First-principles data

DFT (r2SCAN) run on Nb₂B₃ (Cmcm) finished: magnetic moment per atom = 0.0 μB per atom
DFT (r2SCAN) run on BaPt₆P₂ (Pa3̄) finished: density ρ = 14.38 g/cm³, E_compound − E_competing phases = -30 meV per atom, cohesion energy = 5.48 eV atom⁻¹, DOS at the Fermi level = 0.39 per eV per atom
DFT (r2SCAN) run on ordered Ba₀.₅Ca₀.₅TiO₃ (P4/mmm), (001) slab finished: surface energy = 1.1 J m-2
r²SCAN with the coupling to phonons run on NbNi₅Cu₂ (I4/mmm) finished: Sommerfeld coefficient γ (r2SCAN, SOC-corrected where applicable) = 7.19 mJ/(mol K²)
hybrid DFT (HSE06) run on Sn2P2S6 (P21/c) finished: computed bandgap energy = 2.2 eV
DFT (r2SCAN) run on ZnHfO₃ (R3c) finished: density ρ = 8.40 g/cm³, E_compound − E_competing phases = 70 meV per atom, cohesion energy = 6.14 eV atom⁻¹
Ziman's formula (on r²SCAN's electron-phonon coupling, with PBEsol's spin-orbit correction) run on Hf3AsN (Cmcm) finished: r2SCAN phonon-limited temperature coefficient of resistivity α at 300 K with any correction for spin-orbit coupling = 0.384 % per K
hybrid DFT (HSE06) run on Mg₂VO₃ (P3̄m1) finished: computed minimum direct energy gap = 3.48 eV